{"compound": "amorphous HfO2 with 5.0 oxygen atoms per nm² of its clean surface exchanged for chlorine at 2 Cl per O", "system": "1.20 nm^2 surface supercell", "method": "RPBE//r2SCAN+rVV10", "remark": "a rebuilt layer, which a real surface needn't reach; one patch of a glass that a learned potential made", "shift of the vacuum level from the unmodified surface (against the potential deep in the slab) [eV]": 1.50}
{"compound": "initially bare Si(111), with adatoms and rest atoms (2×2), after adsorbing 15.6 H per nm²", "system": "1.53 nm² cell", "method": "r2SCAN+rVV10", "remark": "a rebuilt layer, which a real surface needn't reach; this method missed its lab check on level shifts", "shift of the vacuum level from the unmodified surface (against the potential deep in the slab) [eV]": -0.20}